formula; symmetry; system; method; remark; result; lab value
AcVO4; I41/amd; -; r2SCAN; -; high-frequency dielectric constant ε_∞ (r2SCAN) 3.67; -
CaPbTe2; I41/amd; -; HSE06; -; calculated band gap 1.90 eV; -
orthorhombic PdSe2; Pbca; -; r²SCAN+rVV10; -; "ρ 6.69 g cm⁻³; energy relative to competing phases 9 meV per atom; cohesion energy 3.60 eV/atom; electronic DOS g(E_F) 0.04 per eV per atom"; density = 6.77 g/cm³ (distorted pyrite-type orthorhombic)
PrC12Br2; Immm; -; r²SCAN+rVV10; 4f moments left out; magnetic moment 0.00 μ_B/atom; -
KBaNiUO6; P4/nmm; -; r²SCAN+U; -; "ρ 6.87 g cm⁻³; energy relative to competing phases 65 meV per atom"; -
La2CoScO6(112); P21/c; nonmagnetic calculation; r2SCAN; -; valence band maximum below the vacuum level 5.13 eV; -
V4TcRu; Cmmm; -; r2SCAN; -; ΔH_f -0.40 eV/atom; -
RaAg2SiSe4; I222; -; r²SCAN+rVV10; -; bulk modulus B_0 39 GPa; -
Cs8PdI6(314); P4/mmm; -; r²SCAN+rVV10; -; surface energy γ 0.21 J/m^2; -
Sr15SnW8O40; P1; -; r²SCANh; -; calculated band gap 3.26 eV; -
MnIn14GeTe8Se16; Cm; -; r²SCAN+rVV10; -; calculated band gap 1.43 eV; -
RbCu3Te2(0001); P-3m1; -; r2SCAN; may be polar; surface energy γ 0.54 J/m^2; -
Ca6Ni16Si7; R3m; -; r2SCAN; -; "G 52 GPa; Young's modulus 136 GPa"; -
MgW4O12; P1; -; r²SCAN+U; -; "G 77 GPa; Young's modulus 186 GPa"; -
Cs2Co6Ni9In13Sb4; R-3m; -; r²SCAN+rVV10; -; cell volume per atom 19.6 Å³/atom; -
Ta6B4C5; C2/m; -; PBEsol; -; ΔH_f -0.57 eV/atom; -